First-principles data

rev-vdW-DF2 run on dissociation step *CH3CH(CH3)NCHCO → *CH3CH(CH3)NCH + *CO on the (111) facet of Ni (remark: this method missed its lab check) finished: Ea from the adsorbed reactant = 0.36 eV
rev-vdW-DF2 run on the reaction Al(CH3)2F* → Al(CH3)2* + F* on Al-terminated RuAl(100) (remark: this method missed its lab check) finished: Ea from the adsorbed reactant = 1.01 eV, apparent activation barrier, referenced to the gas-phase reactant = -0.90 eV